formula, case, theory, remark, Co 2p3/2 BE shift from the substrate signal [eV]
bare Co(0001), "surface Co atom (bonded to 9 Co, and to S of the adsorbate; 0.1 Å above the adsorbate-free surface's top heavy atom; one of 3 alike) beside reacted EtSH (split into C2H5S (on Co) and H (on Co)), coverage 1.19 per nm²", PBEsol ΔSCF on r²SCAN+rVV10 geometries, "its lab check passed, but had no case like this; other products may be lower; about the mean of a spin-split line", -0.12